Calculations on AlCl2F surface species on an Al3Ta(110) slab with aluminum termination with rev-vdW-DF2 yield a shortest bond from adsorbate Al to surface Ta of 2.73 Å, a shortest bond from adsorbate Al to surface Al of 2.80 Å, a shortest bond from adsorbate Cl to surface Al of 2.45 Å, a shortest bond from adsorbate F to surface Al of 1.89 Å, a longest Al-Cl bond length within the adsorbate of 2.30 Å and a Al-F bond length within the adsorbate of 1.85 Å.